Computed values

rev-vdW-DF2 predicts that Sc6SeTe8 (P3m1) has a volume of 28.9 Å³ per atom.